Compound & Symmetry & Case & Functional & Result \\
\hline
CoNi$_4$Si$_{10}$ & R$\bar{3}$m & ε_[0001] = -1%, uniaxial & PBE & lattice constant a 3.841 Å; lattice constant c 46.44 Å; density 4.824 g/cm³; mean distance to the nearest neighbour 2.321 Å; shortest distance from Ni to its first shell of neighbours 2.321 Å; longest distance from Ni to its first shell of neighbours 2.377 Å \\
HfMoV$_2$S$_8$ & P2/m & - & LDA & mean distance from the Mo site to its 6 nearest neighbours 2.378 Å \\
AlInAs$_2$ & P4/mmm & - & PBEsol & density 5.993 g/cm³; mean distance to the nearest neighbour 2.798 Å; lattice constant a 3.456 Å; lattice constant c 6.765 Å; mean distance from the Al site to its 14 nearest neighbours 3.053 Å \\
Fe$_2$CoPd & P4/mmm & - & EAM (force field) & elastic constant C44 82.95 GPa; Poisson's ratio (Hill average) 0.357; longitudinal speed of sound in a polycrystal 4.932 km/s; transverse speed of sound in a polycrystal 2.328 km/s; elastic Debye temperature 336.1 K \\